Simulation summary

crystal, symmetry, system, method, remark, result
Sr2AlNbO6, No. 123, -, MACE-MPA-0 (machine-learned potential), -, G_Hill 97.30 GPa; Hill-averaged Young's modulus 242.2 GPa; single-crystal elastic constant C11 316.9 GPa; single-crystal elastic constant C12 94.00 GPa; single-crystal elastic constant C13 95.08 GPa; single-crystal elastic constant C33 235.3 GPa
B2NP, No. 156, -, MACE-MPA-0 (machine-learned potential), -, G_Hill 91.62 GPa; Hill-averaged Young's modulus 236.3 GPa; single-crystal elastic constant C11 278.6 GPa; single-crystal elastic constant C12 108.8 GPa; single-crystal elastic constant C13 120.4 GPa; single-crystal elastic constant C33 483.9 GPa
HfP, No. 225, -, PET-OMat-S (machine-learned potential), -, G_Hill 74.23 GPa; Hill-averaged Young's modulus 189.1 GPa; single-crystal elastic constant C11 342.7 GPa; single-crystal elastic constant C12 37.34 GPa; single-crystal elastic constant C44 43.70 GPa; polycrystalline Poisson's ratio ν (Hill average) 0.274
Zr2Ni2GeSi, Pmn21, -, MACE-MPA-0 (machine-learned potential), -, G_Hill 80.37 GPa; Hill-averaged Young's modulus 205.5 GPa; polycrystalline Poisson's ratio ν (Hill average) 0.278; longitudinal acoustic velocity (polycrystalline average) 6.054 km/s; shear sound speed (polycrystalline) 3.356 km/s; elastic Debye temperature θ_D 446.1 K
CaMnBiBr, No. 25, -, MACE-MPA-0 (machine-learned potential), not the ground state; doubtful: it relaxed to a cell whose proportions differ from the given one's by over 8%, G_Hill 12.90 GPa; Hill-averaged Young's modulus 34.06 GPa; polycrystalline Poisson's ratio ν (Hill average) 0.320; longitudinal acoustic velocity (polycrystalline average) 3.031 km/s; shear sound speed (polycrystalline) 1.561 km/s; elastic Debye temperature θ_D 167.3 K
KSb2, Fd-3m, on the lattice of KBi2, MACE-MPA-0 (machine-learned potential), -, G_Hill 6.76 GPa; Hill-averaged Young's modulus 17.96 GPa; single-crystal elastic constant C11 25.96 GPa; single-crystal elastic constant C12 13.15 GPa; single-crystal elastic constant C44 7.01 GPa; polycrystalline Poisson's ratio ν (Hill average) 0.328
FeCo2Pt, No. 10, -, SevenNet-l3i5 (machine-learned potential), -, G_Hill 77.64 GPa; Hill-averaged Young's modulus 208.2 GPa; polycrystalline Poisson's ratio ν (Hill average) 0.341; longitudinal acoustic velocity (polycrystalline average) 5.145 km/s; shear sound speed (polycrystalline) 2.530 km/s; elastic Debye temperature θ_D 363.3 K
ordered Cd0.5Zn0.5Te, No. 115, -, PET-MAD-S 1.6 (machine-learned potential), -, G_Hill 18.69 GPa; Hill-averaged Young's modulus 48.89 GPa; single-crystal elastic constant C11 70.87 GPa; single-crystal elastic constant C12 20.21 GPa; single-crystal elastic constant C13 34.68 GPa; single-crystal elastic constant C33 60.84 GPa